Calculated properties

With DFT-r2SCAN, we obtain for Ag4CdSn [Amm2] a density ρ of 9.71 g/cm^3, an energy relative to the most stable decomposition products of 38 meV/atom, a cohesive energy E_c of 2.63 eV/atom and a total DOS at the Fermi energy of 0.29 per eV per atom.
With DFT-r2SCAN, we obtain for Ba3MgHf6Ta2O21 [P6_3/mcm, #193] a density ρ of 7.83 g/cm^3 and a cohesive energy E_c of 7.18 eV/atom.
With DFT-r2SCAN, we obtain for normal spinel cobalt gallate a density ρ of 6.01 g/cm^3, an energy relative to the most stable decomposition products of -9 meV/atom and a cohesive energy E_c of 4.95 eV/atom.
With DFT-r2SCAN, we obtain for lithium titanium disulfide (LiTiS2) [R-3m, #166] a density ρ of 3.04 g/cm^3, a cohesive energy E_c of 4.67 eV/atom and a total DOS at the Fermi energy of 0.268 per eV per atom.
Calculations on Y2InH [P4/nmm, #129] with DFT-r2SCAN yield a density ρ of 5.53 g/cm^3, an energy relative to the most stable decomposition products of 89 meV/atom, a cohesive energy E_c of 3.82 eV/atom and a total DOS at the Fermi energy of 0.49 per eV per atom.
With DFT-r2SCAN, we obtain for CaLuAgTe3 [R3m, #160] a density ρ of 6.19 g/cm^3, an energy relative to the most stable decomposition products of 33 meV/atom and a cohesive energy E_c of 3.96 eV/atom.
Calculations on Fe7O12 [R3, #146] with DFT-r2SCAN yield a density ρ of 5.02 g/cm^3, an energy relative to the most stable decomposition products of 69 meV/atom, a cohesive energy E_c of 5.01 eV/atom and a total DOS at the Fermi energy of 0.15 per eV per atom.
Calculations on W2PN [P-6m2] with DFT-r2SCAN yield a density ρ of 14.06 g/cm^3, an energy relative to the most stable decomposition products of 275 meV/atom, a cohesive energy E_c of 6.21 eV/atom and a total DOS at the Fermi energy of 0.53 per eV per atom.
Calculations on YAu2Sn [Fm-3m, #225] with DFT-r2SCAN yield a density ρ of 11.65 g/cm^3, an energy relative to the most stable decomposition products of 55 meV/atom, a cohesive energy E_c of 4.26 eV/atom and a total DOS at the Fermi energy of 0.31 per eV per atom.
With DFT-r2SCAN, we obtain for CoZn3 [R3] a density ρ of 8.18 g/cm^3, an energy relative to the most stable decomposition products of 51 meV/atom, a cohesive energy E_c of 2.30 eV/atom and a total DOS at the Fermi energy of 0.47 per eV per atom.
With r²SCAN+U, we obtain for Co2Pt3O8 [C2/m] a density ρ of 9.20 g/cm^3.
With DFT-r2SCAN, we obtain for zeta′-Au5Sn a density ρ of 16.60 g/cm^3, an energy relative to the most stable decomposition products of 35 meV/atom, a cohesive energy E_c of 3.40 eV/atom and a total DOS at the Fermi energy of 0.28 per eV per atom. Experiment gives it a density of 17.08 g/cm³ (ζ', hcp).